DFT results

At the rev-vdW-DF2 level, the band of the C-H stretch of CH bonded to two C and O (one mode per cell) at the reacting site after the step O-SiMe3* + AlMe2(OiPr) → O-AlMe(OiPr)* + SiMe4 (earlier: SiMe3(NMe2) binds at O-H and loses NMe2 as HNMe2) on alpha-cristobalite SiO2 (101) surface carrying 4.9 × 10¹⁴ single silanols/cm² (1.6 nm² cell) (remark: such values missed their lab check in r2SCAN+rVV10; the product may have lower forms) shows a harmonic frequency of 2868 cm^-1.

At the PBEsol level, the band of the scissor of NH2 bonded to Si (2 modes per cell) at the reacting site after the step N-H* + SiPh(OMe)3 → N-SiPh(OMe)2* + MeOH on β-Si3N4(0001) with 6.0 NH2 and 6.0 NH per nm² (1.5 nm² cell) (remark: such values missed their lab check in r2SCAN+rVV10; the product may have lower forms) shows an intensity-weighted average harmonic wavenumber of 1440 cm^-1.

At the rev-vdW-DF2 level, the band of the torsion of OH bonded to Ga (one mode per cell) at the reacting site before the step O-HfCl3* + H2O → O-HfCl2(OH)* + HCl (earlier: HfCl4 binds at O-H and loses Cl as HCl) on amorphous InGaZnO4 with 6.9 OH/nm² (1.2 nm² cell) (remark: such values missed their lab check in r2SCAN+rVV10; one small patch, and a learned potential made the glass; other bonds also changed, which the equation doesn't show) shows a harmonic frequency of 555 cm^-1.

According to PBEsol at r2SCAN's lattice, aluminum on the gallium site paired with a native nitrogen interstitial in gallium(III) nitride (charge +1, Cs symmetry, local vibrational mode: the highest of 6, mainly a stretch of N-N) has a harmonic vibrational frequency of 1488 cm^-1.

At the r2SCAN+rVV10 level, the band of the Si-H stretch of SiH3 bonded to Si (2 modes per cell) at the reacting site after the step Si2H6(g) → Si2H5* + H* (at two bonded surface atoms (bare Si and bare Ge)) on (110)-oriented silicon with hydrogen surface termination outside the reaction site (1.3 nm² cell) (remark: the product may have lower forms) shows an intensity-weighted average harmonic wavenumber of 2207 cm^-1, a ν_anh (Morse estimate) of 2130 cm^-1 and a harmonic frequency of the deuterated isotopologue (D replacing H) of 1583 cm^-1.

According to r2SCAN, yttrium on the aluminum site paired with a hydrogen interstitial defect in aluminium nitride (charge -1, Cs symmetry, local vibrational mode: the 3rd highest of 3) has a harmonic vibrational frequency of 1291 cm^-1 and an ω_harm (defect H → D) of 955 cm^-1.

At the PBEsol level, the band of the umbrella of CH3 bonded to C (2 modes per cell) at the reacting site after the step AlMe2(OiPr) → AlMe(OiPr)* + Me* on pristine Mo(110) (1.1 nm² cell) (remark: such values missed their lab check in r2SCAN+rVV10; the product may have lower forms) shows an intensity-weighted average harmonic wavenumber of 1332 cm^-1.

According to r2SCAN+rVV10, the band of the C-C stretch of CH3 bonded to C (mixed with the rock of CH3 bonded to C; the higher in wavenumber of 2 such; one mode per cell) at the reacting site after the step O-H* + Ru(EtCp)(dmpd) → O-Ru(EtCp)* + Hdmpd (dmpd = 2,4-dimethylpentadienyl) on hydroxylated (-111) surface of monoclinic HfO2 with 2.3 terminal OH/nm² and 2.3 bridging OH/nm² (1.3 nm² cell) (remark: such values missed their lab check in r2SCAN+rVV10; the product may have lower forms) has a harmonic frequency of 1079 cm^-1.